DFT results

Q: What does HSE06 on r²SCAN geometries give for an O atom (neighbours Ga at 1.86 Å (which has 5 O), In at 2.14 Å (5 O); H at 0.994 Å; 0.99 Å from the defect) at interstitial H (charge 0; as a hydroxyl; nearest metals Ga at 2.1 Å, Ga at 2.4 Å, In at 2.7 Å, Ga at 2.7 Å and Ga at 3.3 Å) in a-InGaO (In:Ga = 1:5) (remark: not checked against measurements; a learned potential made the glass; this form is never the stable one in HSE06)?
A: The ¹⁷O isotropic hyperfine coupling constant is -86.0 MHz, the principal ¹⁷O HFCC (smallest in magnitude) is -73.0 MHz, the ¹⁷O HFC tensor principal value of intermediate magnitude is -73.0 MHz and the largest-magnitude principal value of the ¹⁷O hyperfine tensor is -112 MHz.

Q: What does rev-vdW-DF2 give for the transition state for diffusion of H into the Cu(111) surface (the most weakly bound atom of an adsorbed layer of 15.8 H atoms/nm² (8 per cell), with the others left on the surface, between its most stable site on the surface and that up to 2.15 Å deep)?
A: The z(H) − z(top atoms of clean surface) is -0.12 angstrom, the d_min(H–Cu) is 1.59 angstrom, the nearest-neighbor H–H distance between this atom and the rest of the layer is 2.72 angstrom and the AIM atomic charge q_H is -0.24 e.

Task: estimate the LAK on r²SCAN geometries result for a Ga atom (neighbours O at 1.81, 1.83 and 1.86 Å; H at 1.63 Å; nearest metal Zn at 2.69 Å; 1.63 Å from the defect) at an O vacancy holding one H (charge +1; as H on metal; the missing O was bonded to 1 In, 1 Ga and 1 Zn; nearest metals Zn at 2.0 Å, Ga at 2.0 Å, In at 2.5 Å, Ga at 2.7 Å and Ga at 3.1 Å) in InGaZnO4 in the amorphous phase (remark: such values missed their lab check; a learned potential made the glass).
Answer: ⁷¹Ga quadrupolar coupling constant C_Q -13.0 MHz and EFG tensor asymmetry 0.20

Q: What does PBEsol + Landauer transport give for the fcc Ir(111)/Ir(111) interface with 3.5 × 10¹⁴ Si atoms/cm² between the two sides (listed from the bottom up, close-packed rows parallel, the two leads aligned) (remark: the same calculation in r2SCAN missed its lab check on sharp joins of pure metals; an idealized interface)?
A: The area-specific resistance is 0.306 fΩ m², the average reflection probability R is 36.7 % and the area-normalised Landauer conductance, G/A is 1.199 ×10¹⁵ S/m².